Computed values

* zinc-blende GaSb in F-43m, H on Sb's site, with the pure elements as reservoirs: rev-vdW-DF2 with HSE06 band edges (remark: an unsure finite-size correction; not checked against measurements) defect formation energy at mid-gap 2.02 eV, stable charge state q at midgap EF -2 e
* Al7BN8 in Cm, Ge on Al's site, an ordered alloy, on the 4b site with 4 N neighbours at a mean 1.88 Å, with the pure elements as reservoirs: HSE06 (remark: a lower state may be missing; not checked against measurements) defect formation energy at mid-gap 2.67 eV, stable charge state q at midgap EF 1 e, charge-state +1 formation energy (EF at the VB maximum) 0.15 eV, charge-state -1 formation energy (EF at the VB maximum) 8.18 eV
* zinc-blende GeSi in F-43m, Be on Ge's site, with the pure elements as reservoirs: HSE06 (remark: not checked against measurements) defect formation energy at mid-gap 1.38 eV, stable charge state q at midgap EF -2 e, charge-state -1 formation energy (EF at the VB maximum) 2.07 eV, charge-state -2 formation energy (EF at the VB maximum) 2.48 eV
* 3C-SiC in F-43m, W on Si's site, with the pure elements as reservoirs: HSE06 (remark: a hybrid suits this metal reservoir poorly; not checked against measurements) defect formation energy at mid-gap 4.03 eV, stable charge state q at midgap EF 2 e, charge-state +2 formation energy (EF at the VB maximum) 1.80 eV, charge-state +1 formation energy (EF at the VB maximum) 2.92 eV, charge-state 0 formation energy (EF at the VB maximum) 4.70 eV
* indium gallium zinc oxide in R3m, rhenium at the indium position, with the pure elements as reservoirs: r²SCAN with HSE06 band edges (remark: not checked against measurements) defect formation energy at mid-gap 0.64 eV, stable charge state q at midgap EF 1 e
* zinc(II) selenide, interstitial sodium atom, with the pure elements as reservoirs: rev-vdW-DF2 with HSE06 band edges (remark: a lower state may be missing; not checked against measurements) defect formation energy at mid-gap -0.07 eV, stable charge state q at midgap EF 1 e
* ferroelectric orthorhombic hafnium dioxide, phosphorus at the oxygen position, on the 4a site with 3 Hf + 1 O neighbours at a mean 2.21 Å, with the pure elements as reservoirs: HSE06 (remark: not checked against measurements) defect formation energy at mid-gap 8.25 eV, stable charge state q at midgap EF 1 e, charge-state +3 formation energy (EF at the VB maximum) -0.46 eV, charge-state +1 formation energy (EF at the VB maximum) 5.21 eV, charge-state -1 formation energy (EF at the VB maximum) 11.86 eV
* zircon-type hafnium orthosilicate, yttrium at the silicon position, with the pure elements as reservoirs: rev-vdW-DF2 with HSE06 band edges (remark: not converged with the cell's size; not checked against measurements) defect formation energy at mid-gap 2.93 eV, stable charge state q at midgap EF -1 e